Within GGA-PBEsol, the (11-20) surface of TiW$_{2}$ in No. 164 (8.9 Å thin film) is found to have a mean nearest-neighbour (NN) spacing of 2.625 angstrom, a z$_{max}$ − z$_{min}$ of the slab's atomic positions of 6.731 angstrom and a shortest interatomic distance of 2.592 angstrom.
The (010) surface of CoPtSi2 in Pmc21 (5.9 Å film) was studied in r²SCAN, where its mean nearest-neighbour (NN) spacing equals 2.262 angstrom, its z$_{max}$ − z$_{min}$ of the slab's atomic positions equals 4.639 angstrom and its shortest interatomic distance equals 2.229 angstrom.
The (110) surface of TiGeSi in F222 (4.3 Å film) was studied in GGA-PBE, where its mean nearest-neighbour (NN) spacing equals 2.518 angstrom, its z$_{max}$ − z$_{min}$ of the slab's atomic positions equals 3.300 angstrom and its shortest interatomic distance equals 2.502 angstrom.
Within GGA-PBEsol, the (100) surface of InGaS$_{2}$ in No. 31 (7.5 Å thin film) is found to have a mean nearest-neighbour (NN) spacing of 2.334 angstrom, a z$_{max}$ − z$_{min}$ of the slab's atomic positions of 6.187 angstrom and a shortest interatomic distance of 2.224 angstrom.
Within rev-vdW-DF2, a 2D sheet of carbon (C) in No. 69 (1-layer slab) is found to have a mean nearest-neighbour (NN) spacing of 1.423 angstrom, a thickness d from the bottommost to the topmost atom of 0.000 angstrom and a cell length a of 2.465 angstrom.
The (11-20) surface of RhPt in No. 166 (5.4 Å thin film) was studied in GGA-PBEsol, where its mean nearest-neighbour (NN) spacing equals 2.601 angstrom, its z$_{max}$ − z$_{min}$ of the slab's atomic positions equals 3.946 angstrom and its shortest interatomic distance equals 2.588 angstrom.
A (010)-oriented slab of FeNiB (~8 Å slab cut parallel to {100} of the tetragonal parent structure, with Co occupying the outermost Fe sites) was studied in GGA-PBEsol, where its mean nearest-neighbour (NN) spacing equals 2.025 angstrom, its thickness d from the bottommost to the topmost atom equals 6.395 angstrom and its nearest-neighbor distance between a substituted site and the rest of the film equals 1.942 angstrom.
Within GGA-PBEsol, the (0001) surface of InC in No. 194 (10.0 Å thin film) is found to have a mean nearest-neighbour (NN) spacing of 2.218 angstrom, a z$_{max}$ − z$_{min}$ of the slab's atomic positions of 7.543 angstrom and a shortest interatomic distance of 2.215 angstrom.
Within GGA-PBEsol, a (110)-oriented slab of MgTaN$_{2}$ (thickness ≈ 9 Å, indexed as {100} in the underlying cubic cell, Cd substituted for the outermost Mg) is found to have a mean nearest-neighbour (NN) spacing of 2.127 angstrom, a thickness d from the bottommost to the topmost atom of 8.165 angstrom and a nearest-neighbor distance between a substituted site and the rest of the film of 2.267 angstrom.
The (001) surface of Ni$_{3}$Sn$_{4}$ in No. 12 (10.0 Å thin film) was studied in GGA-PBEsol, where its mean nearest-neighbour (NN) spacing equals 2.536 angstrom, its z$_{max}$ − z$_{min}$ of the slab's atomic positions equals 8.117 angstrom and its shortest interatomic distance equals 2.462 angstrom.
Within GGA-PBEsol, the (010) surface of FeCoNi in No. 44 (5.3 Å thin film) is found to have a mean nearest-neighbour (NN) spacing of 2.433 angstrom, a z$_{max}$ − z$_{min}$ of the slab's atomic positions of 3.484 angstrom and a shortest interatomic distance of 2.426 angstrom.
The (11-20) surface of TaGe$_{2}$Sb in No. 160 (3.7 Å thin film) was studied in GGA-PBEsol, where its mean nearest-neighbour (NN) spacing equals 2.509 angstrom, its z$_{max}$ − z$_{min}$ of the slab's atomic positions equals 2.866 angstrom and its shortest interatomic distance equals 2.458 angstrom.